molybdenite (moly disulfide) (space group P6$_3$/mmc, no. 194), phosphorus dopant on a sulfur site (PS), 2H polytype, at the measured lattice, charge -1, atom: Mo with 5 S at 2.39 to 2.41 Å and 1 P at 2.44 Å, 2.4 Å from the defect | r2SCAN | Mo Bader charge q (ground state): 1.15 e | change in Mo Bader charge relative to the perfect crystal: -0.09 e
borosilicate glass with four B to 15 Si (modelled as Si30B8O72), reaction Si-O + H2O → Si-OH + H-O of one molecule with one Si-O bond, at one 1.63 Å bond picked as typical, with the attacked Si bonded to 4 O, and the leaving O to 2 Si at an angle of 140° to the bond | rev-vdW-DF2 on r2SCAN+rVV10 geometries (remark: not checked against measurements; the glass is a bond-switching model) | insertion energy of the intact molecule from the gas phase to a site beside the bond in the empty glass: -0.41 eV
amorphous In-Ga-Zn oxide (In:Ga:Zn = 1:1:4), In atom (bonded to 5 O; 2.62 Å from the defect) at an O vacancy (charge +2; the missing O was bonded to 2 In, 1 Ga and 1 Zn; nearest metals In at 1.9 Å, Zn at 2.0 Å, Ga at 2.4 Å, In at 2.6 Å and Zn at 3.2 Å) | r2SCAN (remark: not checked against measurements; a learned potential made the glass; without the cell's charged background, about 0.2 eV higher per unit of positive charge; with the core hole its sign may differ) | initial-state In 1s core-level shift (CLS) from the mean In binding energy in the defect-free film: -0.07 eV | initial-state chemical shift of the In 1s XPS binding energy from the same atom's defect-free value: -0.14 eV
substitutional As on the Si site 4.6 Å below the Si/Ti-terminated C54-TiSi$_2$(131) surface, indices refer to a cell with a < b < c | BEEF-vdW on rescaled rev-vdW-DF2 geometries (remark: the same calculation in rev-vdW-DF2 missed its lab check on pure metals) | formation energy of substitutional As at the Si site relative to AsH$_3$(g) − 3/2 H$_2$(g) and Si(s): -0.63 eV
In-Ga-Zn oxide (amorphous, 1:2:1 metal atomic ratio), Ga atom (bonded to 4 O; 2.86 Å from the defect) at interstitial H (charge -1; as a hydroxyl; nearest metals Ga at 2.3 Å, In at 2.5 Å, Ga at 2.6 Å, In at 2.8 Å and Ga at 2.9 Å) | HSE06 on r2SCAN geometries (remark: such values missed their lab check; a learned potential made the glass; it may ionize in a larger cell; metals trap two of the electrons, and in HSE06 such forms are almost never as stable as charge +1; includes a lasting rearrangement of the glass) | ⁷¹Ga quadrupolar coupling constant C_Q: 18.8 MHz
gaseous SiCl2(SH), name: dichloro(sulfanyl)silicon | ωB97M-V without VV10//ωB97X-D3(BJ) (remark: not checked against measurements) | mean static electronic polarisability: 11.7 Å^3
gas-phase dissociative electron attachment e⁻ + Hf(CH2SiMe3)Cl3 → HfCl3 + CH2SiMe3⁻ | B2GP-PLYP-D3(BJ)//ωB97X-D3(BJ) (remark: not checked against measurements) | thermodynamic threshold energy at 0 K: 2.84 eV
amorphous WO3 with 4.1 OH per nm² (a model of tungsten's native oxide), reaction C2H5O* → C2H4 + O* + H* at a full inhibitor layer of ethanol (bound by EtOH + OH* → C2H5O* + H2O; 3.4 per nm²), 1.46 nm² cell | rev-vdW-DF2//r2SCAN+rVV10 (remark: r2SCAN+rVV10 missed its lab check on layers' densities and losses; a lower path may exist; may be too low, as electrons probably enter the slab's coarsely sampled conduction band; one patch of a glass that a learned potential made) | kinetic barrier: 1.68 eV
AlN(10-10), with one OH on each top Al and one H on each top N, after replacing 1.1 OH per nm² by Cl, 0.93 nm² cell | r2SCAN+rVV10 (remark: the starting surface has a lower form) | E$_{VBM}$ − E$_{vac}$ for the upper half of the slab: -7.26 eV | conduction band minimum of the slab's upper half relative to vacuum: -2.15 eV
pseudomorphic Zn on bare TiN(100), 2 monolayers | r2SCAN+rVV10 | work function, φ: 4.36 eV | nearest-neighbor distance from the first layer to substrate N: 2.13 Å | Bader charge q per atom, first atomic layer: 0.07 e | layer-resolved Hirshfeld spin moment per atom of the top layer, absolute value: 0.00 μ_B
third transition state in the aqueous cleavage of the Si-N bond of Si(NH2)3-NHSiH3 (a cluster model of silicon nitride) by NH2OH (by its O), 3 further explicit waters, etchant at 1 mol/L, associative path; at this point: Si-N breaks and H transfer | B3LYP-D4/C-PCM | length of the Si–N bond to the leaving group: 2.071 Å | magnitude of the imaginary frequency ν‡: 929 cm^-1
the gas-phase reaction Hf(CH3O)3Cp + Si(OH)(NH2)3 → Hf(OSi(NH2)3)(CH3O)3 + CpH, second reactant: a molecular model of a silanol on nitride; surface modeled: silicon nitride | ωB97X-D3(BJ) (remark: the new group bends back onto the metal, which a surface may not allow) | Hf–O internuclear separation for the new bond in the first-listed product: 2.03 Å | MBO of the newly formed Hf–O bond in product 1: 0.85 | Hirshfeld atomic charge of hafnium in product 1: 0.81 e
InGaZnO$_4$ (amorphous), O atom (bonded to 3 In; 3.41 Å from the defect) at interstitial H (charge -1; as H on metal; nearest metals Ga at 1.8 Å, In at 2.0 Å, Zn at 2.3 Å, Ga at 2.9 Å and In at 3.2 Å) | r2SCAN (remark: such values missed their lab check; a learned potential made the glass; usually not the lowest form at this charge; includes a lasting rearrangement of the glass) | ¹⁷O quadrupolar coupling constant C_Q: 4.73 MHz | quadrupolar asymmetry parameter η$_Q$: 0.45
wz-CoO(0001) with 5.7 bridging OH nm⁻², as a model of the native oxide on cobalt, HfCl4 adsorbed on a full inhibitor layer of aniline (bound by aniline + OH* → C6H6N* + H2O; 3.6 per nm²), in-plane cell area 1.40 nm², pressure of the gas 10 Pa | transition-state theory on optB88-vdW//r2SCAN+rVV10 (remark: not checked against measurements; this method nearly closes the oxide's gap; with estimated vibrations) | log10 of the equilibrium site occupancy (fraction of sites) by the intact molecule at 250 °C, neglecting reactions: 0.0
bare anatase TiO2(101), ordered monolayer of the sulfonic acid C6H6O3S (R-SO3H → RSO3* + H*, R = phenyl, H* on a surface anion), 5.17 molecules per nm², 2 per cell | BEEF-vdW on rev-vdW-DF2 geometries (remark: not checked against measurements) | energy of reaction per attached molecule starting from the unfunctionalised substrate and the gas (negative if downhill): -0.68 eV
amorphous SiO$_2$ with 4.1×10¹⁴ OH/cm², reaction O-H* + Si(OEt)4 → O-Si(OEt)3* + EtOH (first ligand exchange), surface cell area 1.45 nm² | r2SCAN+rVV10 (remark: one patch of a glass that a learned potential made) | r(Si-O), bond formed, in the product geometry: 1.61 Å
isolated system of one neutral oxygen atom and one neutral technetium atom, for the lowest-energy unrestricted determinant found | scalar-relativistic r2SCAN | total spin squared ⟨S²⟩ at an interatomic distance of 0.15 Å: 3.75 | total spin squared ⟨S²⟩ at an interatomic distance of 0.2 Å: 0.75 | total spin squared ⟨S²⟩ at an interatomic distance of 0.25 Å: 0.75 | total spin squared ⟨S²⟩ at an interatomic distance of 0.3 Å: 0.75 | total spin squared ⟨S²⟩ at an interatomic distance of 0.35 Å: 0.75 | total spin squared ⟨S²⟩ at an interatomic distance of 0.4 Å: 0.75
polar orthorhombic (Pca21) ZrO$_2$ with Er on 6.25% of the cation sites and compensating vacancies on 1.56% of the O sites, biaxially strained (-2%) (111) film, one Zr$_{30}$Er$_2$O$_{63}$ special quasi-random supercell, monodomain state, direction 1 the long axis and direction 3 the polar axis, with P measured from fluorite | r2SCAN (remark: not checked against measurements) | elastic stiffness constant C$_{11}$: 383 GPa | elastic stiffness constant C$_{22}$: 388 GPa | elastic stiffness constant C$_{33}$: 384 GPa | elastic stiffness constant C$_{23}$: 135 GPa | elastic stiffness constant C$_{13}$: 130 GPa | elastic stiffness constant C$_{12}$: 165 GPa
aqueous reaction of water with the SiO$_2$ model cluster Si(OH)F$_2$-OSiH$_3$ that breaks the Si–O bond, associative pathway in pure water, 3 extra explicit H2O | ωB97M-V/SMD//B3LYP-D4 (remark: this method missed its lab check; in ωB97M-V/SMD it lies below a neighboring minimum, so is no barrier from that side) | free energy of the hydrogen-transfer transition state TS2 with respect to the isolated reactants at 25 °C: 26.8 kJ mol⁻¹
Mo(CO)₂(NO)* → Mo(CO)₂* + NO* on Mo(110) | harmonic transition-state theory on optB88-vdW//rev-vdW-DF2 (remark: the same calculation in rev-vdW-DF2 missed its lab check on barriers; the barrier may be far too high, as the path may not begin at the reactant's lowest pose; no saddle, as the path falls straight to the products) | log10 k$_{fwd}$ (s⁻¹) at 200 °C: 7.4 | log10 k$_{fwd}$ (s⁻¹) at 300 °C: 8.2 | log10 k$_{fwd}$ (s⁻¹) at 400 °C: 8.8 | base-10 logarithm of the per-site reverse rate constant in s⁻¹ at 300 °C and unit coverages: 8.7
polar orthorhombic (Pca21) Hf0.5Zr0.5O2 with S on 3.12% of the anion sites, 0 GPa, one Hf$_{16}$Zr$_{16}$O$_{62}$S$_2$ quasirandom supercell, spatially uniform +P to −P switching, tetragonal pathway | HSE06 on r2SCAN+rVV10 geometries (remark: not checked against measurements; the tetragonal structure is distorted) | ferroelectric switching energy barrier: 71.3 meV per formula unit
fragmentation of surface-bound SiHOH into surface-bound OH and SiH on the silicon-terminated (10$\bar{1}$1) face of MoSi$_2$ in its hexagonal form | r2SCAN+rVV10//rev-vdW-DF2 (remark: not checked against measurements) | reaction energy at infinite separation of the adsorbed species: -0.32 eV
isolated system of one neutral potassium atom and one neutral lutetium atom, for the lowest-energy unrestricted determinant found | scalar-relativistic r2SCAN | total spin squared ⟨S²⟩ at an interatomic distance of 0.7 Å: 0.00 | total spin squared ⟨S²⟩ at an interatomic distance of 0.8 Å: 0.00 | total spin squared ⟨S²⟩ at an interatomic distance of 0.9 Å: 0.00 | total spin squared ⟨S²⟩ at an interatomic distance of 1 Å: 2.01 | total spin squared ⟨S²⟩ at an interatomic distance of 1.1 Å: 1.01 | total spin squared ⟨S²⟩ at an interatomic distance of 1.2 Å: 1.01
amorphous HfO$_2$ with 6.7 OH per 100 Å² of surface, HfI4 adsorbed on a full inhibitor layer of ethanol (bound by EtOH + OH* → C2H5O* + H2O; 5.9 per nm²), 1.19 nm² surface unit cell | transition-state theory on r2SCAN+rVV10 (remark: not checked against measurements; one patch of a glass that a learned potential made; with estimated vibrations) | E$_a$(molecular desorption, 250 °C) in the Arrhenius rate law: 0.58 eV | log10 of the desorption prefactor of the molecularly adsorbed species in s⁻¹ at 250 °C: 17.8 | log10 of the rate coefficient for molecular desorption in s⁻¹ at 150 °C: 10.9 | log10 of the rate coefficient for molecular desorption in s⁻¹ at 250 °C: 12.2 | log10 of the rate coefficient for molecular desorption in s⁻¹ at 350 °C: 13.1
isolated system of one neutral sulfur atom and one neutral manganese atom, for the lowest-energy unrestricted determinant found | scalar-relativistic LDA (remark: unlike r2SCAN's) | difference between the numbers of majority- and minority-spin electrons at 1 Å: 1 | difference between the numbers of majority- and minority-spin electrons at 1.1 Å: 3 | difference between the numbers of majority- and minority-spin electrons at 1.2 Å: 1 | difference between the numbers of majority- and minority-spin electrons at 1.3 Å: 1
electron-induced heterolytic dissociation Ru(CO)$_4$(PH$_3$) → Ru(CO)$_3$(PH$_3$)⁻ + CO⁺ in the gas phase | ωB97M-V//ωB97X-D3(BJ) (remark: not checked against measurements) | thermodynamic threshold energy at 0 K: 14.21 eV
H$_2$ adsorbed on the Ir(111) surface precovered with 13.6 × 10^14 F atoms/cm², 1.03 nm² surface supercell | rev-vdW-DF2 (remark: this method missed its lab check on clean surfaces) | E$_{ad}$ (negative = bound): -0.85 eV
In-Ga-Zn oxide (amorphous, 10:1:1 metal atomic ratio), O atom (bonded to 2 In and 1 Ga; 3.64 Å from the defect) at an O vacancy holding one H (charge +1; as H on metal; the missing O was bonded to 4 In; nearest metals In at 2.0 Å, In at 2.3 Å, In at 2.6 Å, In at 2.7 Å and Ga at 3.4 Å) | LAK on r2SCAN geometries (remark: such values missed their lab check; a learned potential made the glass) | ¹⁷O quadrupolar coupling constant C_Q: 4.10 MHz
decomposition of surface-bound N$_2$O to surface-bound NO and nitrogen adatom on Co(0001) | harmonic transition-state theory on rev-vdW-DF2 (remark: this method missed its lab check on barriers) | log10 k$_{fwd}$ (s⁻¹) at 200 °C: 9.4 | log10 k$_{fwd}$ (s⁻¹) at 300 °C: 10.0 | log10 k$_{fwd}$ (s⁻¹) at 400 °C: 10.4 | base-10 logarithm of the per-site reverse rate constant in s⁻¹ at 300 °C and unit coverages: -5.3 | log10 of the reactive sticking probability at 300 °C: -0.1
gas-phase ion-pair formation e⁻ + RhCp(C2H4)(CO) → RhCp(C2H4)⁻ + CO⁺ + e⁻ | PBE0-D3(BJ)//ωB97X-D3(BJ) (remark: not checked against measurements) | thermodynamic threshold energy at 0 K: 15.21 eV
H-covered InP(001)-2×2, neutral Ga atom on In's site, one H on each dimer, 1.39 nm² cell | r2SCAN+rVV10 (remark: this method missed its lab check) | segregation energy from the tenth atomic layer to the second atomic layer (negative if favourable): 0.04 eV | segregation energy from the tenth atomic layer to the fourth atomic layer (negative if favourable): -0.20 eV | segregation energy from the tenth atomic layer to the sixth atomic layer (negative if favourable): 0.00 eV | segregation energy from the tenth atomic layer to the eighth atomic layer (negative if favourable): -0.06 eV
wurtzite gallium mononitride (space group P6$_3$mc, no. 186), complex formed by a scandium dopant on a gallium site and a magnesium dopant on a gallium site (ScGa–MgGa), charge -1, Cs symmetry, local vibrational mode: the 3rd highest of 3, in a phonon gap | r2SCAN | angle between the c axis and the displacement of the defect Mg atom: 34 °